Computed values

1. lanthanum aluminate in Imma: r2SCANh calculated energy gap 5.12 eV [observed: LaAlO3 (perovskite): band gap = 5.6 eV (d-state bandgap)]
2. TaNb2C3 in P-62c: DFT-PBEsol mean atomic volume 11.9 Å3/atom